Within PBEsol, BaPbSn2O6 in Amm2 (+1% biaxial strain in the (001) plane, other dimensions held) is found to have a mean distance to the nearest neighbour of 2.170 Å, a shortest distance from O to its first shell of neighbours of 2.048 Å and a longest distance from O to its first shell of neighbours of 2.091 Å.
VNbC2 in P-6m2 was studied in PBEsol, where its elastic constant C13 equals 222.3 GPa, its elastic constant C33 equals 486.5 GPa, its elastic constant C44 equals 121.6 GPa, its Poisson's ratio (Hill average) equals 0.297, its longitudinal speed of sound in a polycrystal equals 8.502 km/s and its transverse speed of sound in a polycrystal equals 4.570 km/s.
Within PBE, an isolated sheet of Y2C2IBr (+1.5% in-plane uniaxial strain perpendicular to the shortest lattice vector) is found to have a calculated band gap of 0.00 eV.
Within PW91, NbMo in Pm-3m is found to have an energy of formation of -0.11 eV per atom.
A sheet of MoSeTe (+1.5% biaxial strain in its plane) was studied in PBE (remark: doubtful), where its ionization potential equals 5.54 eV.
Within PET-OMat-S (machine-learned potential), TaSiC2 in P6_3mc (remark: without LO-TO splitting) is found to have a top optical phonon of 722 cm⁻¹.
Within PET-OMat-S (machine-learned potential), HfNbSi2 in Immm (remark: without LO-TO splitting) is found to have a top optical phonon of 363 cm⁻¹.
Within PBE, Pb2SSe in P-4m2 is found to have a volume of 39.6 Å³ per atom.
Within r2SCAN+D4, Cd2SSe in P4/mmm (+0.8% uniaxial strain along [001]) (remark: without LO-TO splitting) is found to have a top optical phonon of 200 cm⁻¹.
fluorite-type Al2Cu (+3% biaxial strain parallel to (001), zero out-of-plane strain) was studied in PBE, where its lowest optical phonon at the zone centre (negative if imaginary) equals 222.2 cm⁻¹.
SrNi2P3 in P2_1/c was studied in PBE, where its net moment equals 0.00 μB per atom.
Within PBEsol, HfZrO4 in P2_1/m is found to have an elastic Debye temperature of 440.8 K.